Calculated properties

compound  space group  method  formation energy [eV/atom]
Ho-Ir-Cd compound Ho₆Ir₂Cd  P-6  r2SCAN  -0.60
strontium iron ruthenium oxide Sr₂FeRuO₆  P-1  r²SCAN+U  -2.29
bismuth manganese oxide BiMnO₄  I4₁/amd  r2SCAN  -1.48
cesium nickel vanadium fluoride Cs₂NiVF₆  Fm-3m  r²SCAN+U  -2.80